formula	system	functional	remark	result
CH$_{3}$CHCH$_{2}$(ads) → CH$_{2}$CHCH$_{2}$(ads) + H(ads) on Si-terminated PtSi(011), axes b < a < c, at an Si precoverage of 15.8 nm⁻²	slab area 1.58 × 10⁻¹⁴ cm² per cell	harmonic transition-state theory on rev-vdW-DF2	this method missed its lab check on clean surfaces' barriers; the barrier may be too high, as the path starts above the reactants' lowest state; the surface itself rearranges; the search may have missed a lower arrangement of the layer	log10 γ at 300 °C, γ = reaction probability per gas-surface collision -4.8
the reaction Ru(acac)3* → Ru(CH3C(O)CC(CH3)O)(acac)2* + H* on Al-terminated RuAl(100) precovered with 1.9 CH3CH(CH2)CH3 per nm²	1.61 nm² cell, acac: acetylacetonate	harmonic transition-state theory on rev-vdW-DF2	this method missed its lab check on clean surfaces' barriers; any barrier to entering the layer is left out; may be too fast, as any rise to the separated fragments isn't counted	decadic logarithm of the reactive sticking coefficient at 300 °C in the absence of blocking by the layer 0.0
reaction SiI$_{3}$N(C(CH$_{3}$)(NCH$_{3}$))(CH$_{3}$)* ⟶ Me-amd* + SiI$_{3}$* on a NiSi(010) slab terminated by Ni and Si (cell axes ordered b < a < c)	Me-amd: N,N'-dimethylacetamidinate	harmonic transition-state theory on optB88-vdW//rev-vdW-DF2	the same calculation in rev-vdW-DF2 missed its lab check on barriers; the path may rise further; only an estimate, as no saddle converged; further bonds break past the saddle	log10 γ at 300 °C, γ = reaction probability per gas-surface collision 0.0
elementary step HCOOH* → HCOO* + H* on EtCp-covered Ir(111) (1.9 EtCp nm⁻²)	slab area 1.61 × 10⁻¹⁴ cm² per cell	harmonic transition-state theory on optB88-vdW//rev-vdW-DF2	the same calculation in rev-vdW-DF2 missed its lab check on clean surfaces' barriers; any barrier to entering the layer is left out	decadic logarithm of the reactive sticking coefficient at 300 °C in the absence of blocking by the layer 0.0
the reaction Si2H6* → 2 SiH3* on Rh(211) precovered with 1.7 hfac per nm²	1.78 nm² cell, hfac: hexafluoroacetylacetonate	harmonic transition-state theory on rev-vdW-DF2	this method missed its lab check on clean surfaces' barriers; the layer has a lower arrangement that the search missed; the layer rearranges into a higher form than its reference, and a lower one may exist; the search may have missed a lower arrangement of the layer; the path may rise further; only an estimate, as no saddle converged	decadic logarithm of the reactive sticking coefficient at 300 °C in the absence of blocking by the layer -2.7
bond-breaking step N$_{2}$H$_{4}$* → NH$_{2}$NH* + H* on fluorine-precovered molybdenum (321), 10.8 F nm⁻²	slab area 1.11 × 10⁻¹⁴ cm² per cell	harmonic transition-state theory on rev-vdW-DF2	this method missed its lab check on clean surfaces' barriers; any barrier to entering the layer is left out	decadic logarithm of the reactive sticking coefficient at 300 °C in the absence of blocking by the layer -0.1
AlCl3* → AlCl2* + Cl* on Al/Ir-terminated IrAl(110) with 7.8 Cl/nm² preadsorbed	cell cross-section 1.02 nm^2	harmonic transition-state theory on optB88-vdW//rev-vdW-DF2	the same calculation in rev-vdW-DF2 missed its lab check on clean surfaces' barriers; the layer rearranges into a higher form than its reference, and a lower one may exist; only an estimate, as no saddle converged; may be too fast, as any rise to the separated fragments isn't counted	decadic logarithm of the reactive sticking coefficient at 300 °C in the absence of blocking by the layer -17.4
reaction HI* → H* + I* on Ru(0001) precovered with 1.3 cod per nm²	1.59 nm² cell, cod: 1,5-cyclooctadiene	harmonic transition-state theory on rev-vdW-DF2	this method missed its lab check on clean surfaces' barriers; any barrier to entering the layer is left out; the saddle is mainly another motion than the bond's breaking	decadic logarithm of the reactive sticking coefficient at 300 °C in the absence of blocking by the layer 0.0